First-principles data

[transition-state theory on HSE06-D3(BJ)//r2SCAN+rVV10 (no better than guessing on published processes)] amorphous Si3N4 film surface (4.3 NH2/nm² and 4.3 NH/nm²) against amorphous SiO2 film surface (4.1 OH/nm²), initial uptake of trichloro(cyclopentadienyl)hafnium with no inhibitor, 10 Pa precursor partial pressure (remark: r2SCAN+rVV10 missed its lab check on sticking probabilities; first steps on ideal surfaces, not a film's selectivity; one patch of a glass that a learned potential made; the slab has a lower form; this approach missed its lab check on selectivity; uptake on SiO2 may be too low): orders of magnitude by which the uptake rate on Si3N4 exceeds that on SiO2 at 150 °C = 0.4, orders of magnitude by which the uptake rate on Si3N4 exceeds that on SiO2 at 250 °C = 1.2, orders of magnitude by which the uptake rate on Si3N4 exceeds that on SiO2 at 350 °C = 1.4